First-principles data

1. Ho2Ni3Si5 (space group Ibam): r2SCAN meta-GGA imaginary part of the dielectric constant due to interband transitions at 0.5 eV 62, imaginary part of the dielectric constant due to interband transitions at 0.75 eV 44, imaginary part of the dielectric constant due to interband transitions at 1 eV 37, imaginary part of the dielectric constant due to interband transitions at 1.25 eV 28, imaginary part of the dielectric constant due to interband transitions at 1.5 eV 21, imaginary part of the dielectric constant due to interband transitions at 2 eV 18
2. La3Au9Sn2 (space group Immm): r2SCAN meta-GGA imaginary part of the dielectric constant due to interband transitions at 3 eV 9.0, imaginary part of the dielectric constant due to interband transitions at 5 eV 6.6
3. Pt5Ag2Zn (space group I4/mmm): r2SCAN meta-GGA imaginary part of the dielectric constant due to interband transitions at 0.5 eV 96, imaginary part of the dielectric constant due to interband transitions at 0.75 eV 76, imaginary part of the dielectric constant due to interband transitions at 1 eV 57, imaginary part of the dielectric constant due to interband transitions at 1.25 eV 52, imaginary part of the dielectric constant due to interband transitions at 1.5 eV 39, imaginary part of the dielectric constant due to interband transitions at 2 eV 24
4. PrMo6Se8 (space group R-3): r2SCAN meta-GGA imaginary part of the dielectric constant due to interband transitions at 3 eV 13, imaginary part of the dielectric constant due to interband transitions at 5 eV 13
5. Mn4GaSiC2 (space group P-6m2): r2SCAN meta-GGA imaginary part of the dielectric constant due to interband transitions at 3 eV 15, imaginary part of the dielectric constant due to interband transitions at 5 eV 13
6. Ta2Ge (space group Pnma): r2SCAN meta-GGA imaginary part of the dielectric constant due to interband transitions at 3 eV 16, imaginary part of the dielectric constant due to interband transitions at 5 eV 13
7. Sc2W2Si2C (space group C2/m): r2SCAN meta-GGA imaginary part of the dielectric constant due to interband transitions at 0.5 eV 51, imaginary part of the dielectric constant due to interband transitions at 0.75 eV 33, imaginary part of the dielectric constant due to interband transitions at 1 eV 28, imaginary part of the dielectric constant due to interband transitions at 1.25 eV 24, imaginary part of the dielectric constant due to interband transitions at 1.5 eV 22, imaginary part of the dielectric constant due to interband transitions at 2 eV 19
8. CaAu4In (space group Cmmm): r2SCAN meta-GGA imaginary part of the dielectric constant due to interband transitions at 3 eV 6.1, imaginary part of the dielectric constant due to interband transitions at 5 eV 4.5